{"compound": "Al4TiCo2", "space_group": "Cm, No. 8", "system": "uniaxial [001] strain of -0.75%", "method": "r2SCAN", "lattice parameter along the a axis [angstrom]": 9.182, "b lattice parameter [angstrom]": 2.858, "c [angstrom]": 7.080, "density ρ [g/cc]": 4.897, "average nearest-neighbor distance ⟨d_NN⟩ [angstrom]": 2.493, "shortest center-to-vertex distance in the Co coordination polyhedron [angstrom]": 2.438}
{"compound": "hexagonal close-packed Ag", "system": "biaxial ε_∥ = +2.4%, (10-10) plane", "method": "PBEsol", "c [angstrom]": 4.792, "density ρ [g/cc]": 10.52, "average nearest-neighbor distance ⟨d_NN⟩ [angstrom]": 2.830, "shortest center-to-vertex distance in the Ag coordination polyhedron [angstrom]": 2.830, "distance from Ag to its farthest first-shell neighbor [angstrom]": 2.939, "strain along the (10-10) plane normal [%]": -2.704, "experiment": "unstrained Ag (2H, P63/mmc): c = 4.8 Å; unstrained Ag (cubic close-packed, Fm-3m): density 10.5 g/cm³"}